Computed values

B3LYP predicts that LaCuS2 [P21/c] has a calculated min. direct gap of 2.699 eV.